Task: estimate the PBE result for LaPdGe (space group P63/mmc).
Answer: calculated Eg 0.00 eV

Q: What does PBE give for monoclinic In₂ZnS₄ (space group C2/m)?
A: The calculated Eg is 0.91 eV.
Experimentally, In2ZnS4 (phase not stated) has a band gap of 2.3 eV.

Task: estimate the r2SCAN result for monoclinic BiCs₂Cl₅ (space group C2/m).
Answer: calculated Eg 4.14 eV

Q: What does r2SCAN give for Na4BiAlO6 (space group C2)?
A: The calculated Eg is 2.38 eV.

Q: What does PBE give for tetragonal Cu₄Ti (space group I4/m)?
A: The calculated Eg is 0.00 eV.

Task: estimate the r2SCAN result for tetragonal Mo₂ErSi₂C (space group P4/mmm) (remark: 4f levels left out).
Answer: calculated Eg 0.00 eV

Q: What does HSE06 give for rhombohedral Ba₂PH (space group R3̄m)?
A: The calculated Eg is 1.94 eV.

Task: estimate the r2SCAN result for trigonal TiBeN₂ (space group P3̄m1).
Answer: calculated Eg 1.05 eV

Q: What does HSE06 give for Y2Te3 (space group R-3m)?
A: The calculated Eg is 1.51 eV.

Q: What does PBE give for hexagonal CoAsS₆ (space group P6₃)?
A: The calculated Eg is 1.27 eV.

Task: estimate the HSE06 result for monoclinic Cu₄Na₂S₃ (space group C2/m).
Answer: calculated Eg 0.78 eV

Task: estimate the r2SCAN result for tetragonal Mo₂W₃La₂N₉ (space group P4/mmm).
Answer: calculated Eg 0.00 eV

Q: What does HSE06 give for trigonal Si₄BC₄S (space group P3m1)?
A: The calculated Eg is 1.91 eV.

Q: What does DD-r²SCANH give for monoclinic Si₃ON₃H (space group Pm)?
A: The calculated Eg is 8.20 eV.

Q: What does r2SCAN give for cubic ScCuK₂F₆ (space group Fm3̄m)?
A: The calculated Eg is 1.64 eV.

Task: estimate the r2SCAN result for TiCrP (space group P-62m).
Answer: calculated Eg 0.00 eV

Task: estimate the HSE06 result for cubic RhBiSe (space group P2₁3).
Answer: calculated Eg 0.70 eV

Q: What does GW (G0W0@r²SCAN) give for tetragonal ZrSrO₃ (space group P4/mbm)?
A: The calculated Eg is 5.44 eV.

Task: estimate the DD-r²SCANH with spin-orbit coupling result for MgSnP2 (space group I-42d).
Answer: calculated Eg 2.40 eV

Q: What does HSE06 give for Hg2SO4 (space group P2/c)?
A: The calculated Eg is 3.41 eV.

Task: estimate the HSE06 result for tetragonal SnFr₃Br₅ (space group P4/mmm).
Answer: calculated Eg 1.36 eV

Task: estimate the r²SCAN+D4 result for Si4H11Cl3 (space group P1).
Answer: calculated Eg 2.38 eV

Task: estimate the r²SCANh result for 2H-AlCuO₂.
Answer: calculated Eg 3.18 eV

Q: What does PBE give for hexagonal GaTi₂ (space group P6₃/mmc)?
A: The calculated Eg is 0.00 eV.